Q: What does r2SCAN+rVV10 give for FeTe4 (P21/c)?
A: The magnetic moment is 0.00 μ_B/atom.

Experiment gives NiO (cubic, Fm-3m) a density of 6.67 g/cm³ (298 K).
Q: What does r2SCAN+U give for NiO (P6₃/mmc, hexagonal)?
A: The mass per unit volume is 6.72 g/cm^3.

Q: What does r²SCAN give for BeZrTe (Cmcm, orthorhombic) (temperature: 1900, phases: both)?
A: The DFT-MD volume of the crystalline solid at 1900 K is 23.46 Å^3/atom.

Q: What does r²SCAN give for CaMn2N3 (P2/c)?
A: The ΔH_f is -0.53 eV per atom.

Task: estimate the HSE result for Al₄WO₈ (P2₁/c, monoclinic).
Answer: magnetic moment 0.00 μ_B/atom

As measured, Bi2S3 (Pnma) has a density of 7 g/cm³ and a cohesive energy of 2.89 eV per atom (heats of formation).
Task: estimate the r2SCAN+rVV10 result for Bi₂S₃ (R-3m, rhombohedral).
Answer: mass per unit volume 6.53 g/cm^3 and E_coh per atom 3.29 eV per atom

Task: estimate the SCAN result for SrSiN₂ (Cmce, orthorhombic).
Answer: ΔH_f -1.39 eV per atom

Task: estimate the r2SCAN+rVV10 result for Fe2NbSb (P21/c).
Answer: largest site-resolved magnetic moment 2.85 μ_B, magnetic polarization J 0.00 T, abs((N_↑ − N_↓)/(N_↑ + N_↓)) at E_F 0.00 % and energy gain of the FM state over the most stable alternative spin configuration -76 meV per magnetic atom

Task: estimate the r2SCANh result for Be₃P₂ (Ia-3, cubic).
Answer: V/N 13.2 Å^3/atom

Q: What does r2SCAN+U+rVV10 give for Mn₂SnSiO₆ (I2₁2₁2₁, orthorhombic)?
A: The largest site-resolved magnetic moment is 4.26 μ_B, the magnetic polarization J is 0.00 T and the energy gain of the FM state over the most stable alternative spin configuration is -13 meV per magnetic atom.

Q: What does r²SCAN give for the (20-21) facet of HfTi₂ (P6/mmm, hexagonal)?
A: The electron work function is 3.30 eV.

Task: estimate the r2SCAN+rVV10 result for Ru₂O₅ (C222₁, orthorhombic).
Answer: ΔH_f -1.09 eV per atom

Task: estimate the r2SCAN+U+rVV10 result for CuF₃ (R-3c, rhombohedral).
Answer: V/N 10.6 Å^3/atom

Measurements on MnF2 (P42/mnm) find a formation enthalpy of -190 kcal/mol (298 K).
Q: What does r2SCAN+U give for MnF2 (P-31m)?
A: The ΔH_f is -2.92 eV per atom.

Task: estimate the r2SCAN+rVV10 result for Mn₂Pd (I4/mmm, tetragonal).
Answer: mass per unit volume 8.18 g/cm^3, E_coh per atom 4.13 eV per atom and density of states at the Fermi energy 0.676 per eV per atom

Task: estimate the r²SCAN result for SrCrTiO₆ (P-1, triclinic) (no spin).
Answer: mass per unit volume 3.80 g/cm^3 and E_coh per atom 5.75 eV per atom

Task: estimate the r2SCAN+rVV10 result for TaPtTe₃ (C2/m, monoclinic).
Answer: V/N 27.3 Å^3/atom

Task: estimate the r2SCAN+U result for Ni₂CoMoO₆ (R3, rhombohedral).
Answer: calculated smallest direct band-gap energy E_g,dir 1.83 eV

Task: estimate the r²SCAN result for Hf₂FeAl₃ (P6₃/mmc, hexagonal).
Answer: V/N 16.4 Å^3/atom

Q: What does AFQMC on cohesion (with the RPA's size correction) give for NaLiBeS2 (P3m1)?
A: The AFQMC cohesive energy is 3.76 eV per atom and the correlation fraction of the cohesive energy (E_coh^corr/E_coh) is 30 %.

Q: What does r2SCAN+rVV10 give for Y₂MoO₅(O₂) (P2₁/c, monoclinic) (no spin)?
A: The V/N is 12.1 Å^3/atom.

Task: estimate the r²SCAN result for InSbO4 (P21/c) (no spin).
Answer: calculated smallest direct band-gap energy E_g,dir 1.91 eV

Task: estimate the r²SCAN result for MnCo₂AlGe₂ (P-3m1, trigonal).
Answer: spin-spiral stabilization energy relative to the most stable collinear configuration 0.0 meV per magnetic atom, twist rate of the spin spiral 0 ° per nm, canting angle from collinear alignment of the spin spiral's closest spins that rotate relative to each other 0.00 deg and share of the cost of twisting the spins removed by exchange frustration 60 %

Task: estimate the r2SCAN+rVV10 result for In₂Hf₂(Se₂)(P₂Se₆)Se₄ (P-1, triclinic).
Answer: magnetic moment 0.00 μ_B/atom

Task: estimate the r²SCAN result for Be₂Sb₂O₇ (P-1, triclinic).
Answer: ΔH_f -2.01 eV per atom

Q: What does r²SCAN give for LiScO2 (R-3m)?
A: The mass per unit volume is 3.44 g/cm^3, the formation energy ΔE_cp relative to the most competing phases is 44 meV/atom and the E_coh per atom is 6.03 eV per atom.

Experimentally, CsCeCdSe3 (Cmcm) has a band gap of 2.4 eV (orthorhombic).
Task: estimate the HSE result for CsCeCdSe₃ (Cmcm, orthorhombic).
Answer: calculated smallest direct band-gap energy E_g,dir 3.11 eV

Q: What does r²SCAN give for the (411) surface of MnGa4 (Im-3m)?
A: The electron work function is 4.18 eV.

Q: What does r²SCAN give for K₂HgSn (Cmcm, orthorhombic)?
A: The calculated VBM–CBM gap is 0.14 eV.

Task: estimate the HSE result for B₃NO₆ (C2, monoclinic).
Answer: calculated smallest direct band-gap energy E_g,dir 2.91 eV

Task: estimate the r2SCAN+rVV10 result for Pb₃ZrO₅ (P2₁/c, monoclinic).
Answer: ΔH_f -2.08 eV per atom

Q: What does r²SCAN give for the (013) facet of VCrCo₂Si₂ (P2₁/m, monoclinic)?
A: The surface energy is 2.49 J m⁻².